Crystal  System  Functional  Remark  Result
amorphous phase of Al3O3N  reaction Al-N + H2 → Al-H + H-N of one molecule with one Al-N bond, at one 2.04 Å bond picked for a low transition state, with the attacked Al bonded to 1 O and 3 N, and the leaving N to 4 Al at angles of 107°, 110° and 112° to the bond  r²SCAN on r²SCAN+rVV10 geometries  barely checked against measurements; a learned potential made the glass; other bonds change too; probably about 0.2 eV too low, to judge by coupled cluster on molecules; the search is unsure in glasses with a metal  energy of the transition state with respect to the separated reactants (free molecule and glass) 1.34 eV; energy barrier relative to the most stable pre-reaction complex at the bond 0.56 eV
hydrogenated amorphous carbon (a-C:H) with 36% H (modelled as C96H54)  reaction C=C + NH3 → C(NH2)-CH of one molecule with one C=C bond, at one 1.34 Å bond picked as typical, with the attacked C bonded to 1 H and 2 C, and the double bond's other C to 3 C at angles of 117° and 126° to the bond  r²SCAN+rVV10  barely checked against measurements; the glass is a bond-switching model; probably about 0.2 eV too low, to judge by coupled cluster on molecules  energy of the transition state with respect to the separated reactants (free molecule and glass) 3.24 eV; energy barrier relative to the most stable pre-reaction complex at the bond 2.62 eV
amorphous phase of MgSiO3  reaction Mg-O + H2 → Mg-H + H-O of one molecule with one Mg-O bond, at one 1.99 Å bond picked as typical, with the attacked Mg bonded to 5 O, and the leaving O to 1 Si and 2 Mg at angles of 121° and 145° to the bond  r²SCAN on r²SCAN+rVV10 geometries  barely checked against measurements; a learned potential made the glass; other bonds change too; probably about 0.2 eV too low, to judge by coupled cluster on molecules; the search is unsure in glasses with a metal; the attacked bond doesn't fully break; a higher saddle may lie on the way  energy of the transition state with respect to the separated reactants (free molecule and glass) 2.13 eV; energy barrier relative to the most stable pre-reaction complex at the bond 1.81 eV
amorphous La2Si2O7  reaction Si-O + HF → Si-F + H-O of one molecule with one Si-O bond, lowest found in a search over such bonds  r²SCAN on r²SCAN+rVV10 geometries  barely checked against measurements; a learned potential made the glass; probably about 0.2 eV too low, to judge by coupled cluster on molecules; the search is unsure in glasses with a metal; the molecule may have easier ways to react; the attacked bond doesn't fully break  energy of the transition state with respect to the separated reactants (free molecule and glass) -0.43 eV